DFT results

r2SCAN predicts that TaVGe in Pnma, #62 has a volume of 15.1 Å³ per atom. r2SCAN predicts that HfPt₆Zn in P4/mmm, #123 has an ε′(633 nm) of 13 and an imaginary part of the dielectric function at 633 nm of 28.